{"compound": "the gas-phase reaction Al(C2H5)2Br → AlH(C2H5)Br + C2H4", "method": "CCSD(T)//PBE0-D3(BJ)", "remark": "the same calculation in ωB97M-V missed its lab check", "molar reaction enthalpy at 298 K [kJ mol⁻¹]": 120.3}